Computed values

one excess Y atom in hydrogenated a-SiCN at 21 at.% H, charge state q = 0, lowest-energy site per supercell, averaged over supercells; r2SCAN meta-GGA (remark: not checked against measurements; the glass is a bond-switching model; the guest binds to a flaw of the glass in some cells; the glass settled further in some cells); insertion energy relative to bulk Y: -1.67 eV; E_sol vs. isolated Y atom: -5.78 eV
zirconium nitride (ZrN) (Fm-3m), Os_Zr defect, chemical-potential range limited by precipitation of the pure elements or by vacancies forming spontaneously, without other compounds as competing phases; r2SCAN meta-GGA (remark: not checked against measurements); heat of solution of bulk osmium at the Zr-rich limit: 5.64 eV; heat of solution of bulk osmium at the N-rich limit: 3.42 eV